## NbVW₂ (P4/mmm)
HSE06 hybrid DFT results
atomic volume: 15.5 Å3/atom

## ordered Hf₀.₅Zr₀.₅Mn₂ (F-43m), uniaxial [110] strain of -0.5%
DFT (PBEsol) results
atomic volume: 13.7 Å3/atom